DFT results

Ag4Zn4InGa3 (P3m1) / r2SCAN / E_form: 0.06 eV/atom
Cd₅ZnO₆ (C2/m) / r2SCAN / E_form: -1.28 eV/atom